orthorhombic ScAlN₂(010) (No. 59), slab thickness = 6.5 Å
functional: HSE06 hybrid DFT
calculated lowest direct bandgap: 2.474 eV

trigonal V₃CN₂ (No. 164), B_C center, substitution level 1/4
functional: DFT (PBE)
density of states within about 0.4 eV of the Fermi energy: 0.718 states/eV per atom

hexagonal NbSiC₂ (No. 186), V_Nb× center, 32-atom cell, chemical potentials of the pure elements
functional: DFT-LDA
defect formation energy: 3.9 eV

tetragonal barium hydride chloride(100) (No. 129), slab thickness = 4.3 Å
functional: HSE06@PBE
E_vac − E_CBM: 1.1 eV